Simulation summary

Q: What does r2SCAN+D3(BJ) give for AgO5Te2 (space group C2/c, No. 15) (+0.8% isotropic strain within the (001) plane)?
A: The near-Fermi-level density of states (DOS, window half-width ≈ 0.4 eV) is 0.248 states/eV per atom, the strain-induced change in total energy is 0.509 meV per atom and the mean in-plane normal stress in the tension-positive convention is 0.809 GPa.

Task: estimate the MS0 result for Cs2KRbSe6 (space group Cm, No. 8).
Answer: hole effective mass (harmonic mean over directions) 2.869 m0

Task: estimate the r2SCAN result for N5SnY4 (space group I4/m, No. 87).
Answer: ρ 6.178 g/cm^3, mean NN distance 2.390 Å, unit cell dimension a 7.769 Å, length of lattice vector c 4.848 Å and average distance from the Sn site to its 6 nearest neighbors 2.505 Å

Task: estimate the PBEsol result for Pt2SnU (space group P63/mmc, No. 194) (+0.8% isotropic strain within the (0001) plane).
Answer: total magnetic moment per atom 0.33 μ_B/atom

Task: estimate the PET-MAD-S 1.6+D3(BJ) (machine-learned potential) result for Al3AsInP2Sb (space group Cm, No. 8) (+2% isotropic strain within the (100) plane).
Answer: strain-induced change in total energy 8.332 meV per atom and mean in-plane normal stress in the tension-positive convention 2.728 GPa

Q: What does PET-MAD-S 1.6 (machine-learned potential) give for YScGa6 (space group P4/mmm)?
A: The lowest zone-centre optic mode frequency (negative when imaginary) is 71.22 1/cm.

Task: estimate the PBEsol result for Sc2Pd11AuIn2 (space group I4/mmm).
Answer: ρ 11.21 g/cm^3, mean NN distance 2.793 Å, unit cell dimension a 5.632 Å, length of lattice vector c 15.76 Å and average distance from the Pd site to its 12 nearest neighbors 2.807 Å

Q: What does r2SCAN+D3(BJ) give for ZrS2 (space group R-3m)?
A: The volume is 23.2 Å^3/atom.

Q: What does PET-MAD-S 1.6 (machine-learned potential) give for HfS2SnTe2 (space group Imma, No. 74) (-2.4% isotropic strain within the (001) plane)?
A: The volume is 26.9 Å^3/atom.

Q: What does mBEEF give for Mg2Pd6B (space group Fm-3m)?
A: The near-Fermi-level density of states (DOS, window half-width ≈ 0.2 eV) is 0.337 states/eV per atom.

Task: estimate the SevenNet-l3i5 (machine-learned potential) result for CoCu3Ni (space group Imm2, No. 44).
Answer: G_Hill 65.31 GPa, Young's modulus E in the Hill approximation 176.6 GPa, Poisson's ratio (Voigt–Reuss–Hill average) 0.352, isotropic aggregate V_P 5.631 km s⁻¹, transverse wave speed c_T in a polycrystalline solid 2.690 km s⁻¹ and Debye temperature from elastic wave velocities 400.9 K

Q: What does AM05 give for YFe2Al2 (space group I4/mmm) (spins ferromagnetic)?
A: The total magnetic moment per atom is 0.28 μ_B/atom.